First-principles data

BEEF-vdW run on Pb2FeLiO6, (010) slab, thickness ≈ 8 Å, indices referred to the ordered cell, Sn substituted for the outermost Pb finished: net magnetic moment μ = 0.4 μ_B/atom
DFT (r2SCAN) run on Ni3Pt3Co, (010) slab, thickness ≈ 7 Å, indices referred to the ordered cell, Pd substituted for the outermost Pt finished: D(E) averaged from about 0.2 eV below to about 0.2 eV above EF = 0.965 states/eV per atom, spin polarization near the Fermi level = -65.14 %, maximum local spin moment = 2.139 Bohr magnetons
r2SCAN+rVV10 run on YBa2S3 (P-3m1), (10-10) surface plane, 14.4 Å thick film finished: work function φ = 2.5 eV
MGGAC run on Fe2Mg (P6_3/mmc), (10-10) surface plane, 4.1 Å thick film finished: calculated E_gap = 0.0 eV
DFT (r2SCAN) run on PdPbO2 (Imma), Cr dopant on a Pd site (CrPd), 1-in-8 replacement finished: unit-cell parameter a = 5.465 Å, unit cell dimension b = 9.418 Å, unit-cell edge length c = 4.725 Å, average distance from the dopant site to its 4 nearest neighbors = 1.988 Å, lattice volume change on a per-atom basis = -0.151 %
mBEEF run on MoV2 (I4/mmm), (110) surface plane, 6.4 Å thick film finished: D(E) averaged from about 0.2 eV below to about 0.2 eV above EF = 1.295 states/eV per atom
DFT-PBEsol run on CrTi3CN3 (R3m), neutral N on the C site (NC), 32 atoms/cell finished: average outward displacement of the defect's nearest neighbors = 0.001 Å, maximum atomic displacement in the host lattice = 0.017 Å
HSEsol+SOC run on BiMg8 (I4/mmm), (001) surface plane, 8.9 Å thick film (remark: doubtful) finished: D(E) averaged from about 0.2 eV below to about 0.2 eV above EF = 0.435 states/eV per atom
DFT (r2SCAN) run on RhInF6 (R-3), Ni dopant on a Rh site (NiRh), 1-in-4 replacement (remark: doubtful) finished: total spin moment ms of the cell = 3 Bohr magnetons
DFT-PBEsol run on AgZnInS3 (P1) (remark: doubtful: it relaxed to a cell whose proportions differ from the given one's by over 8%) finished: volume = 22 Å³/atom
DFT (r2SCAN) run on Gd2O3, (11-20) slab, ~7 Å thick, outermost Gd replaced by Ga finished: E_vac − E_CBM = 4.6 eV
DFT (r2SCAN) run on Cu2NiSr (R3m), neutral C interstitial (C_i), 32-atom cell, chemical potentials of the pure elements finished: E_f = 1.6 eV